According to RPBE//rev-vdW-DF2, the elementary step CH2C(CH2)CH2O* → TMM* + O* on Ru(0001) (TMM = trimethylenemethane) (tmm: trimethylenemethane) (remark: not checked against measurements) has a reaction energy relative to isolated adsorbed species, without coadsorbate interactions of -1.31 eV. At the optB88-vdW//rev-vdW-DF2 level, the reaction HCl* + O* → OH* + Cl* on Ni/Si-terminated NiSi(111) precovered with 10.4 O per nm² (1.16 nm² cell) (remark: not checked against measurements; the surface itself rearranges; the layer rearranges into a lower form than its reference; an adsorbed state may be short-lived; the layer has a lower arrangement that the search missed; the search may have missed a lower arrangement of the layer; may include a further rebuilding of the surface) shows a reaction energy relative to isolated adsorbed species, without coadsorbate interactions of -0.70 eV. At the optB88-vdW//r²SCAN+rVV10 level, the reaction MoO2Cl2 → MoO2Cl* + Cl* at a full inhibitor layer of butanethiol (bound by BuSH → C4H9S* + ½ H2; 5.4 per nm²) on clean Pt(111) surface (1.67 nm² surface unit cell) (remark: not checked against measurements) shows an E(adsorbed products) − E(separated reactants) of 0.82 eV. At the optB88-vdW//rev-vdW-DF2 level, the reaction CH3CH2CH2CH3* → CH3CH2CH2CH2* + H* on Rh(211) (remark: not checked against measurements) shows a reaction energy relative to isolated adsorbed species, without coadsorbate interactions of -0.11 eV. At the optB88-vdW//rev-vdW-DF2 level, the reaction Ti(HN(CH3)2)(N(CH3)2)2Cp(NH)* → Ti(N(CH3)2)2Cp(NH)* + HN(CH3)2* on N/Ti-terminated TiN(100) (remark: this method puts whole depositions too far uphill) shows a reaction energy relative to isolated adsorbed species, without coadsorbate interactions of -0.54 eV. At the rev-vdW-DF2 level, W–O bond cleavage in adsorbed WO on W(110), leaving W* and O* (remark: this method puts whole depositions too far uphill) shows a reaction energy relative to isolated adsorbed species, without coadsorbate interactions of -0.54 eV. At the RPBE//rev-vdW-DF2 level, SiHSiH* → 2 SiH* on Mo(321) (remark: not checked against measurements) shows a reaction energy relative to isolated adsorbed species, without coadsorbate interactions of -0.16 eV. According to RPBE//r²SCAN+rVV10, the reaction SiH2(g) → SiH2* (addition to dangling bonds; one Si atom bonds to the bare site) at a bare Si atom on 4H-SiC(11-20) that is otherwise covered with H (next to an H-covered C atom, in-plane cell area 1.07 nm²) (remark: not checked against measurements; a structure isn't fully relaxed) has an E(product) − E(separated reactants) of -2.04 eV. According to r²SCAN+rVV10, the reaction Mo(CO)6 → Mo(CO)5* + CO at a full inhibitor layer of iodoethane (bound by EtI + H* → C2H5* + HI; 4.5 per nm²), less one molecule per cell, on amorphous Al2O3 with 7.2 OH per 100 Å² of surface (1.11 nm² surface unit cell) (remark: not checked against measurements; one patch of a glass that a learned potential made; the slab has a lower form) has an E(adsorbed products) − E(separated reactants) of 0.45 eV. At the r²SCAN+rVV10 level, the etch step *CoF + *F → CoF2(g) (the Co is an adatom, and takes F from the terrace) on Co(0001) with 4.8 F per nm² on its terrace (0.84 nm² cell) (remark: not checked against measurements; the initial surface has a lower form) shows a reaction energy with the adsorbed products as the final state of -0.13 eV. At the RPBE//rev-vdW-DF2 level, the fragmentation of surface-bound Mo(NH)Cl2 into surface-bound MoCl2 and NH on the (001) face of beta-Mo2N terminated by molybdenum and nitrogen (remark: this method puts whole depositions too far uphill) shows a reaction energy relative to isolated adsorbed species, without coadsorbate interactions of -0.06 eV. According to rev-vdW-DF2, the conversion of adsorbed cyclo[CCHCHCHCH] into adsorbed CHCHCHCHC on the Si-terminated (011) face of PtSi (axis order b < a < c) (remark: not checked against measurements; the surface itself rearranges) has a reaction energy relative to isolated adsorbed species, without coadsorbate interactions of 0.69 eV. At the optB88-vdW//rev-vdW-DF2 level, CH2C(C)CH2* → CH2CCH2* + C* on Al-terminated θ-CuAl2(001) (remark: not checked against measurements; the surface itself rearranges) shows a reaction energy relative to isolated adsorbed species, without coadsorbate interactions of 0.58 eV. At the RPBE//r²SCAN+rVV10 level, the reaction Cl* + H* → HCl(g) (recombinative desorption) at neighbouring atoms of two dimers in one row (Ge-Cl and Ge-H) on 2×1 (001) face of Ge with hydrogen on the spectator sites and one dimer made up of the first atom and one Sn atom (surface cell area 2.56 nm²) (remark: not checked against measurements) shows an E_rxn to fully separated products of 1.58 eV. According to HSE06-D3(BJ)//r²SCAN+rVV10, the reaction Ru(tmm)(CO)3 → Ru(tmm)(CO)2* + CO (Ru(tmm)(CO)3 = tricarbonyl(trimethylenemethane)ruthenium) at a full inhibitor layer of CF3COOH (bound by CF3COOH + OH* → C2O2F3* + H2O; 3.4 per nm²) on amorphous SiO2 with 4.1 OH per 100 Å² of surface (1.45 nm² surface unit cell) (remark: not checked against measurements; one patch of a glass that a learned potential made; the separated products may be too high; the slab has a lower form) has an overall energy change of reaction from isolated reactants to isolated products of 1.94 eV. According to rev-vdW-DF2//r²SCAN+rVV10, the reaction [C2H3O2]* + Hf(OtBu)4 → OtBu* + [C2H3O2]Hf(OtBu)3 (Hf(OtBu)4 = tetrakis(tert-butoxo)hafnium) at a full inhibitor layer of acetic acid (bound by AcOH + NH2* → C2H3O2* + NH3; 4.3 per nm²), less one molecule per cell, on amorphous Si3N4 with 4.3 NH2 and 4.3 NH per nm² (1.16 nm² cell) (remark: not checked against measurements; its edge-sharing tetrahedra may be unusually reactive; one patch of a glass that a learned potential made; the slab has a lower form) has an E(adsorbed products) − E(separated reactants) of -0.68 eV and an overall energy change of reaction from isolated reactants to isolated products of -0.41 eV. At the HSE06-D3(BJ)//r²SCAN+rVV10 level, the etch step (*Si)GeH(OH)2 → *Si(OH) + GeH(OH)(g) (GeH(OH) leaving) on hydrogen-terminated silicon (111) with one Si-H bond per top-layer atom (1.15 nm² supercell) (remark: r2SCAN+rVV10 missed its lab check on desorption) shows an energy change on reaction to the separated products of 1.31 eV. According to optB88-vdW//rev-vdW-DF2, Si2H6_ads → SiH3SiH2_ads + H_ads on silicon-terminated NbSi2(10-12) (remark: not checked against measurements) has a reaction energy relative to isolated adsorbed species, without coadsorbate interactions of -0.77 eV. According to optB88-vdW//rev-vdW-DF2, H loss from SiHI* to give SiI* and H* on the Si-terminated (10-11) facet of hexagonal-phase MoSi2 (remark: not checked against measurements; the surface itself rearranges) has a reaction energy relative to isolated adsorbed species, without coadsorbate interactions of -0.34 eV. According to r²SCAN+rVV10, the reaction O-H* + HfI4 → O-HfI3* + HI at a full inhibitor layer of ethanol (bound by EtOH + OH* → C2H5O* + H2O; 5.9 per nm²) on amorphous HfO2 with 6.7 OH per nm² (1.19 nm² cell) (remark: not checked against measurements; one patch of a glass that a learned potential made; the separated products may be too high) has an overall energy change of reaction from isolated reactants to isolated products of -0.19 eV. According to optB88-vdW//rev-vdW-DF2, the reaction CH2C(CH2)N* → CH2C(CH)N* + H* on Si-terminated TaSi2(10-12) (remark: not checked against measurements) has a reaction energy relative to isolated adsorbed species, without coadsorbate interactions of 0.13 eV. According to RPBE//rev-vdW-DF2, the reaction Ta(NH2)Cl* → Ta(NH)Cl* + H* on N-terminated ε-TaN(10-11) (remark: this method puts whole depositions too far uphill) has a reaction energy relative to isolated adsorbed species, without coadsorbate interactions of -0.97 eV. According to RPBE//rev-vdW-DF2, the Al(C2H5)2Cl* fragmentation step giving Al(C2H5)Cl* + C2H5* on a NiAl(110) slab with an Al/Ni mixed termination (remark: this method puts whole depositions too far uphill) has a reaction energy relative to isolated adsorbed species, without coadsorbate interactions of 0.05 eV. According to rev-vdW-DF2, the reaction cyclo[CH2CH2CH2CHCHCH]* → chd* + H* on Si-terminated C54-TiSi2(111) (chd: 1,3-cyclohexadiene) (remark: not checked against measurements) has a reaction energy relative to isolated adsorbed species, without coadsorbate interactions of 0.37 eV.